{"compound": "ordered Ga0.25Al0.75P", "space_group": "P-43m", "system": "barium on the aluminum site (Ba_Al), alloy with an ordered atomic arrangement", "method": "r2SCAN", "distance from the Ba atom to its nearest neighbour, P (charge 0) [Å]": 2.83, "displacement of the Ba atom from the lattice site (charge 0) [Å]": 0.51, "distance from the Ba atom to its nearest neighbour, P (charge -1) [Å]": 2.88, "displacement of the Ba atom from the lattice site (charge -1) [Å]": 0.42}
{"compound": "ordered Ga0.75Al0.25P", "space_group": "P-43m", "system": "barium on the aluminum site (Ba_Al), alloy with an ordered atomic arrangement", "method": "HSE06", "remark": "this charge state isn't settled", "distance from the Ba atom to its nearest neighbour, P (charge +2) [Å]": 2.93, "displacement of the Ba atom from the lattice site (charge +2) [Å]": 0.99}